{"compound": "ordered Mg0.5Zn0.5S", "space_group": "Pmn21", "system": "electron transport", "method": "r2SCAN with spin–orbit coupling", "Seebeck coefficient at 600 K (doping 1e+18 per cm³) [μV/K]": -406, "Seebeck coefficient at 600 K (doping 1e+19 per cm³) [μV/K]": -215, "Seebeck coefficient at 600 K (doping 1e+20 per cm³) [μV/K]": -72}
{"compound": "ordered GeSe1.5S0.5", "space_group": "Cm", "system": "hole transport", "method": "HSE06 with spin–orbit coupling", "Seebeck coefficient at 600 K (doping 1e+18 per cm³) [μV/K]": 710, "Seebeck coefficient at 600 K (doping 1e+19 per cm³) [μV/K]": 512, "Seebeck coefficient at 600 K (doping 1e+20 per cm³) [μV/K]": 320, "Seebeck coefficient at 600 K (doping 1e+21 per cm³) [μV/K]": 150}
{"compound": "SrCaLaBiO6", "space_group": "Pc", "system": "electron transport", "method": "r2SCAN with spin–orbit coupling", "Seebeck coefficient at 600 K (doping 1e+18 per cm³) [μV/K]": -635, "Seebeck coefficient at 600 K (doping 1e+19 per cm³) [μV/K]": -438, "Seebeck coefficient at 600 K (doping 1e+20 per cm³) [μV/K]": -253, "Seebeck coefficient at 600 K (doping 1e+21 per cm³) [μV/K]": -112}
{"compound": "TeSe2", "space_group": "R-3m", "system": "electron transport", "method": "HSE06 with spin–orbit coupling", "Seebeck coefficient at 600 K (doping 1e+18 per cm³) [μV/K]": -123, "Seebeck coefficient at 600 K (doping 1e+19 per cm³) [μV/K]": -134, "Seebeck coefficient at 600 K (doping 1e+20 per cm³) [μV/K]": -82}
{"compound": "lithium metaborate", "space_group": "I-42d", "system": "electron transport", "method": "HSE06 with spin–orbit coupling", "Seebeck coefficient at 600 K (doping 1e+18 per cm³) [μV/K]": -500, "Seebeck coefficient at 600 K (doping 1e+19 per cm³) [μV/K]": -304, "Seebeck coefficient at 600 K (doping 1e+20 per cm³) [μV/K]": -128}
{"compound": "Hg3Te2S", "space_group": "Cmc21", "system": "hole transport", "method": "r2SCAN with spin–orbit coupling", "remark": "The undoped crystal's own electrons and holes change the coefficient by 10 μV/K or more up to 10¹⁹ per cm³ at 300 K, up to 10²⁰ at 600 K and up to 10²⁰ at 900 K, and the second set's often at heavier doping and lower temperature too. Those values, of which some even have their sign reversed, hang on the gap, and on giving electrons and holes the same relaxation time. r2SCAN usually makes a gap too narrow", "Seebeck coefficient at 600 K (doping 1e+18 per cm³) [μV/K]": -71, "Seebeck coefficient at 600 K (doping 1e+19 per cm³) [μV/K]": -17, "Seebeck coefficient at 600 K (doping 1e+20 per cm³) [μV/K]": 164, "Seebeck coefficient at 600 K (doping 1e+21 per cm³) [μV/K]": 67}
{"compound": "TlHPO3", "space_group": "P21/c", "system": "holes", "method": "HSE06 with spin–orbit coupling", "Seebeck coefficient at 600 K (doping 1e+18 per cm³) [μV/K]": 700, "Seebeck coefficient at 600 K (doping 1e+19 per cm³) [μV/K]": 501, "Seebeck coefficient at 600 K (doping 1e+20 per cm³) [μV/K]": 304, "Seebeck coefficient at 600 K (doping 1e+21 per cm³) [μV/K]": 118}
{"compound": "Ca3SiN3F", "space_group": "C2/c", "system": "holes", "method": "HSE06 with spin–orbit coupling", "Seebeck coefficient at 600 K (doping 1e+18 per cm³) [μV/K]": 778, "Seebeck coefficient at 600 K (doping 1e+19 per cm³) [μV/K]": 579, "Seebeck coefficient at 600 K (doping 1e+20 per cm³) [μV/K]": 382, "Seebeck coefficient at 600 K (doping 1e+21 per cm³) [μV/K]": 190}
{"compound": "ordered Mg0.5Cd0.5O", "space_group": "Cm", "system": "electron transport", "method": "HSE06 with spin–orbit coupling", "Seebeck coefficient at 600 K (doping 1e+18 per cm³) [μV/K]": -429, "Seebeck coefficient at 600 K (doping 1e+19 per cm³) [μV/K]": -237, "Seebeck coefficient at 600 K (doping 1e+20 per cm³) [μV/K]": -84}
{"compound": "sodium peroxide", "space_group": "P-62m", "system": "hole transport", "method": "r2SCAN with spin–orbit coupling", "Seebeck coefficient at 600 K (doping 1e+18 per cm³) [μV/K]": 803, "Seebeck coefficient at 600 K (doping 1e+19 per cm³) [μV/K]": 605, "Seebeck coefficient at 600 K (doping 1e+20 per cm³) [μV/K]": 407, "Seebeck coefficient at 600 K (doping 1e+21 per cm³) [μV/K]": 216}
{"compound": "SrAg2SiSe4", "space_group": "I222", "system": "holes", "method": "r2SCAN with spin–orbit coupling", "remark": "The undoped crystal's own electrons and holes change the coefficient by 10 μV/K or more up to 10¹⁸ per cm³ at 900 K, and the second set's often at heavier doping and lower temperature too. Those values hang on the gap, and on giving electrons and holes the same relaxation time. r2SCAN usually makes a gap too narrow. HSE06 gives these bands a gap of 0.97 eV", "Seebeck coefficient at 600 K (doping 1e+18 per cm³) [μV/K]": 448, "Seebeck coefficient at 600 K (doping 1e+19 per cm³) [μV/K]": 264, "Seebeck coefficient at 600 K (doping 1e+20 per cm³) [μV/K]": 101}
{"compound": "Ca3CrN4", "space_group": "Pnma", "system": "holes", "method": "HSE06 with spin–orbit coupling", "Seebeck coefficient at 600 K (doping 1e+18 per cm³) [μV/K]": 669, "Seebeck coefficient at 600 K (doping 1e+19 per cm³) [μV/K]": 471, "Seebeck coefficient at 600 K (doping 1e+20 per cm³) [μV/K]": 276, "Seebeck coefficient at 600 K (doping 1e+21 per cm³) [μV/K]": 104}
{"compound": "CaTiTeO6", "space_group": "P312", "system": "electron transport", "method": "r2SCAN with spin–orbit coupling", "Seebeck coefficient at 600 K (doping 1e+18 per cm³) [μV/K]": -603, "Seebeck coefficient at 600 K (doping 1e+19 per cm³) [μV/K]": -406, "Seebeck coefficient at 600 K (doping 1e+20 per cm³) [μV/K]": -217, "Seebeck coefficient at 600 K (doping 1e+21 per cm³) [μV/K]": -72}
{"compound": "Sr4SbNTe", "space_group": "Cmcm", "system": "electron transport", "method": "r2SCAN with spin–orbit coupling", "remark": "The undoped crystal's own electrons and holes change the coefficient by 10 μV/K or more up to 10¹⁸ per cm³ at 900 K, and the second set's often at heavier doping and lower temperature too. Those values hang on the gap, and on giving electrons and holes the same relaxation time. r2SCAN usually makes a gap too narrow. HSE06 gives these bands a gap of 1.09 eV", "Seebeck coefficient at 600 K (doping 1e+18 per cm³) [μV/K]": -455, "Seebeck coefficient at 600 K (doping 1e+19 per cm³) [μV/K]": -263, "Seebeck coefficient at 600 K (doping 1e+20 per cm³) [μV/K]": -102}
{"compound": "silver orthosilicate", "space_group": "P42/n", "system": "hole transport", "method": "r2SCAN with spin–orbit coupling", "remark": "The undoped crystal's own electrons and holes change the coefficient by 10 μV/K or more up to 10¹⁸ per cm³ at 900 K, and the second set's often at heavier doping and lower temperature too. Those values hang on the gap, and on giving electrons and holes the same relaxation time. r2SCAN usually makes a gap too narrow. HSE06 gives these bands a gap of 1.84 eV", "Seebeck coefficient at 600 K (doping 1e+18 per cm³) [μV/K]": 680, "Seebeck coefficient at 600 K (doping 1e+19 per cm³) [μV/K]": 482, "Seebeck coefficient at 600 K (doping 1e+20 per cm³) [μV/K]": 287, "Seebeck coefficient at 600 K (doping 1e+21 per cm³) [μV/K]": 115}
{"compound": "Ba2Hf3O8", "space_group": "C2/m", "system": "electron transport", "method": "r2SCAN with spin–orbit coupling", "Seebeck coefficient at 600 K (doping 1e+18 per cm³) [μV/K]": -663, "Seebeck coefficient at 600 K (doping 1e+19 per cm³) [μV/K]": -466, "Seebeck coefficient at 600 K (doping 1e+20 per cm³) [μV/K]": -277, "Seebeck coefficient at 600 K (doping 1e+21 per cm³) [μV/K]": -118}
{"compound": "Ba2LaBiO6", "space_group": "C2/m", "system": "electron transport", "method": "r2SCAN with spin–orbit coupling", "Seebeck coefficient at 600 K (doping 1e+18 per cm³) [μV/K]": -524, "Seebeck coefficient at 600 K (doping 1e+19 per cm³) [μV/K]": -331, "Seebeck coefficient at 600 K (doping 1e+20 per cm³) [μV/K]": -172, "Seebeck coefficient at 600 K (doping 1e+21 per cm³) [μV/K]": -70}
{"compound": "Zn2Pt3O8", "space_group": "C2/m", "system": "hole transport", "method": "HSE06 with spin–orbit coupling", "Seebeck coefficient at 600 K (doping 1e+18 per cm³) [μV/K]": 727, "Seebeck coefficient at 600 K (doping 1e+19 per cm³) [μV/K]": 529, "Seebeck coefficient at 600 K (doping 1e+20 per cm³) [μV/K]": 334, "Seebeck coefficient at 600 K (doping 1e+21 per cm³) [μV/K]": 160}
{"compound": "SrCaZnSbP", "space_group": "Cmc21", "system": "electron transport", "method": "r2SCAN with spin–orbit coupling", "remark": "The undoped crystal's own electrons and holes change the coefficient by 10 μV/K or more up to 10¹⁹ per cm³ at 600 K and up to 10¹⁹ at 900 K, and the second set's often at heavier doping and lower temperature too. Those values, of which some even have their sign reversed, hang on the gap, and on giving electrons and holes the same relaxation time. r2SCAN usually makes a gap too narrow. HSE06 gives these bands a gap of 0.61 eV", "Seebeck coefficient at 600 K (doping 1e+18 per cm³) [μV/K]": 13, "Seebeck coefficient at 600 K (doping 1e+19 per cm³) [μV/K]": -332, "Seebeck coefficient at 600 K (doping 1e+20 per cm³) [μV/K]": -179, "Seebeck coefficient at 600 K (doping 1e+21 per cm³) [μV/K]": -39}
{"compound": "Ag4SnP10", "space_group": "R3m", "system": "hole transport", "method": "HSE06 with spin–orbit coupling", "Seebeck coefficient at 600 K (doping 1e+18 per cm³) [μV/K]": -22, "Seebeck coefficient at 600 K (doping 1e+19 per cm³) [μV/K]": 58, "Seebeck coefficient at 600 K (doping 1e+20 per cm³) [μV/K]": 104}
{"compound": "ceria (CeO2)", "system": "electron transport", "method": "HSE06 with spin–orbit coupling", "remark": "The electrons are so heavy that they may hop rather than move in bands, which the calculation assumes", "Seebeck coefficient at 600 K (doping 1e+18 per cm³) [μV/K]": -916, "Seebeck coefficient at 600 K (doping 1e+19 per cm³) [μV/K]": -718, "Seebeck coefficient at 600 K (doping 1e+20 per cm³) [μV/K]": -519, "Seebeck coefficient at 600 K (doping 1e+21 per cm³) [μV/K]": -321}
{"compound": "Zn5Al2S8", "space_group": "I-4m2", "system": "electrons", "method": "HSE06 with spin–orbit coupling", "Seebeck coefficient at 600 K (doping 1e+18 per cm³) [μV/K]": -400, "Seebeck coefficient at 600 K (doping 1e+19 per cm³) [μV/K]": -211, "Seebeck coefficient at 600 K (doping 1e+20 per cm³) [μV/K]": -85}
{"compound": "Cd2Zn2TeSe3", "space_group": "C2", "system": "electron transport", "method": "r2SCAN with spin–orbit coupling", "Seebeck coefficient at 600 K (doping 1e+18 per cm³) [μV/K]": -304, "Seebeck coefficient at 600 K (doping 1e+19 per cm³) [μV/K]": -132}
{"compound": "AgGa(SeO4)2", "space_group": "C2/m", "system": "hole transport", "method": "r2SCAN with spin–orbit coupling", "remark": "The holes are so heavy that they may hop rather than move in bands, which the calculation assumes", "Seebeck coefficient at 600 K (doping 1e+18 per cm³) [μV/K]": 806, "Seebeck coefficient at 600 K (doping 1e+19 per cm³) [μV/K]": 608, "Seebeck coefficient at 600 K (doping 1e+20 per cm³) [μV/K]": 409, "Seebeck coefficient at 600 K (doping 1e+21 per cm³) [μV/K]": 208}